Simulation summary

[DFT (PBEsol)] monoclinic Na2ThAg2Se4 [C2/m, No. 12], Cd(Na) defect, 1 of 8 replaced (remark: doubtful): cell spin magnetic moment = 0.332 μ_B, largest local spin magnetic moment μ_spin = 0.079 μ_B
[HSE06+D3(BJ)] monoclinic GaAl2Te3 [C2/m, No. 12], Cd(Al) defect (next to 1 Al and 3 Te), 1 of 12 replaced (remark: doubtful): cell spin magnetic moment = 1 μ_B
[WC] vacancy-ordered double perovskite Rb2HfCl6 [Fm-3m], neutral Hf interstitial, 36-atom cell (remark: doubtful: the moment doesn't fit the electron count, so bands are partly filled on this k-mesh): cell spin magnetic moment = 0.503 μ_B, largest local spin magnetic moment μ_spin = 0.257 μ_B
[DFT (PBEsol)] monoclinic Ag2CdSiS3Se [Cm, No. 8], As(Se) defect, 1 of 4 replaced (remark: doubtful): cell spin magnetic moment = 0.500 μ_B, largest local spin magnetic moment μ_spin = 0.107 μ_B
[HLE17] Ba2MgSeO6 [Fm-3m], neutral Mg vacancy, 40-atom cell (remark: doubtful: the moment doesn't fit the electron count, so bands are partly filled on this k-mesh): cell spin magnetic moment = 1.55 μ_B, largest local spin magnetic moment μ_spin = 0.092 μ_B
[rVV10] orthorhombic Ba2SiS4 [Ama2, No. 40], V(Ba)^0 defect (11-fold site), 28-atom host supercell (remark: doubtful: the moment doesn't fit the electron count, so bands are partly filled on this k-mesh): cell spin magnetic moment = 1.001 μ_B, largest local spin magnetic moment μ_spin = 0.303 μ_B
[DFT (r2SCAN)] Sr3Mn2O7 [I4/mmm], neutral Sr vacancy (12-fold site), 48-atom cell (remark: not the ground state): cell spin magnetic moment = 26 μ_B, largest local spin magnetic moment μ_spin = 2.532 μ_B
[DFT (r2SCAN)] tetragonal Al4P3As [I-42m, No. 121], Ti(Al) defect, 1 of 16 replaced: cell spin magnetic moment = 0.998 μ_B, largest local spin magnetic moment μ_spin = 0.808 μ_B
[HSE06+D3(BJ)] trigonal In7GaTe3Se5 [P3m1, No. 156], V(In)^0 defect (site 1 of 7), 48-atom host supercell (remark: doubtful): cell spin magnetic moment = 1 μ_B
[r2SCAN+D3(BJ)] trigonal ZrTi2SnS8 [P3m1, No. 156], Cl(S) defect (site 2 of 8), 1 of 24 replaced (remark: doubtful: the moment doesn't fit the electron count, so bands are partly filled on this k-mesh): cell spin magnetic moment = 0.616 μ_B, largest local spin magnetic moment μ_spin = 0.076 μ_B
[DFT-LDA] I [P2/c], neutral H interstitial, 32-atom cell: cell spin magnetic moment = 0.940 μ_B, largest local spin magnetic moment μ_spin = 0.135 μ_B
[r2SCAN+rVV10] tetragonal AgCuAsO4 [I-4, No. 82], Pb(Ag) defect, 1 of 4 replaced: cell spin magnetic moment = 3 μ_B, largest local spin magnetic moment μ_spin = 0.564 μ_B
[DFT (r2SCAN)] Mg2SiO4 [Fd-3m], Bi substituting for Mg, 25% Bi: cell spin magnetic moment = 1 μ_B, largest local spin magnetic moment μ_spin = 0.205 μ_B
[DFT (r2SCAN)] MgCd3Zn2O6 [R3], neutral Cd vacancy, 24-atom cell: cell spin magnetic moment = 2 μ_B, largest local spin magnetic moment μ_spin = 0.469 μ_B
[DFT (r2SCAN)] monoclinic Li5ReO6 [C2/m, No. 12], Ni(Li) defect (site 1 of 3), 1 of 20 replaced: cell spin magnetic moment = 1 μ_B, largest local spin magnetic moment μ_spin = 1.620 μ_B
[r2SCAN+D3(BJ)-ATM] triclinic Ga8Te2Se5S [P1, No. 1], Bi(Te) defect (site 2 of 2), 1 of 4 replaced (remark: doubtful: the moment doesn't fit the electron count, so bands are partly filled on this k-mesh): cell spin magnetic moment = 0.556 μ_B, largest local spin magnetic moment μ_spin = 0.142 μ_B
[DFT (r2SCAN)] ferroelectric LiNbO3 [R3c], neutral Li-on-Nb antisite, 40-atom cell: cell spin magnetic moment = 4 μ_B, largest local spin magnetic moment μ_spin = 0.855 μ_B
[PBEsol+U] rhombohedral MnB2GeO6 [R-3, No. 148], V(O)^0 defect, 40-atom host supercell: cell spin magnetic moment = 20 μ_B, largest local spin magnetic moment μ_spin = 4.662 μ_B
[r2SCAN+rVV10] VPt3S8 [P-3m1], Bi substituting for Pt (site 1 of 2), 1 in 9 (remark: doubtful): cell spin magnetic moment = 3.999 μ_B
[DFT (r2SCAN)] orthorhombic BaCa2ZnSe4 [Cmcm, No. 63], Lu(Ba) defect, with 25% lutetium (remark: doubtful): cell spin magnetic moment = 0.118 μ_B, largest local spin magnetic moment μ_spin = 0.010 μ_B
[WC] tetragonal MgC2 [P4_2/mnm, No. 136], Rh(Mg) defect, 1 of 16 replaced: cell spin magnetic moment = 1 μ_B, largest local spin magnetic moment μ_spin = 0.739 μ_B
[r2SCAN+rVV10] tetragonal FeGa3 [P4_2/mnm, No. 136], S(Ga) defect (3-fold site), 1 of 24 replaced (remark: doubtful): cell spin magnetic moment = 1 μ_B, largest local spin magnetic moment μ_spin = 0.868 μ_B
[DFT (PBEsol)] trigonal Ru4IrCo9 [P3m1, No. 156], Mn(Co) defect (site 2 of 9), with 2.78% manganese (remark: doubtful): cell spin magnetic moment = 49.43 μ_B
[DFT-LDA] As2Se3 [C2/m], Ti substituting for As (6-fold site), 12.5% Ti (remark: doubtful): cell spin magnetic moment = 0.000 μ_B, largest local spin magnetic moment μ_spin = 0.000 μ_B
[optB88-vdW] CaTi2O4-type MgAl2O4, Cd(Al) defect, 1 of 20 replaced: cell spin magnetic moment = 1 μ_B, largest local spin magnetic moment μ_spin = 0.258 μ_B
[DFT (r2SCAN)] Ag2HgGeS2Se2 [C2], Al substituting for Hg, 1 in 4 (remark: doubtful): cell spin magnetic moment = 0.222 μ_B, largest local spin magnetic moment μ_spin = 0.021 μ_B
[rVV10] KOsOCl4, Cs(K) defect in a sheet, 1 of 4 replaced (remark: doubtful): cell spin magnetic moment = 2.824 μ_B
[DFT (PBEsol)] rhombohedral Y6IrO12 [R-3, No. 148], Lu(Y) defect, 1 of 12 replaced: cell spin magnetic moment = 6 μ_B, largest local spin magnetic moment μ_spin = 1.131 μ_B
[DFT (PBEsol)] NaAuI4O12 [P1], Si substituting for I (site 2 of 4), 1 in 8: cell spin magnetic moment = 1 μ_B, largest local spin magnetic moment μ_spin = 0.179 μ_B
[DFT-LDA] rhombohedral Sr3V2O8 [R-3m, No. 166], Ir(Sr) defect (10-fold site), 1 of 6 replaced: cell spin magnetic moment = 3 μ_B
[rVV10] Sn4PtS2Se8 [P3m1], neutral Se vacancy (site 7 of 8), 45-atom cell (remark: doubtful): cell spin magnetic moment = 0.306 μ_B, largest local spin magnetic moment μ_spin = 0.034 μ_B
[DFT (r2SCAN)] cubic ZrTiMoCu [F-43m, No. 216], Cr(Ti) defect, 1 of 8 replaced (remark: doubtful): cell spin magnetic moment = 3.341 μ_B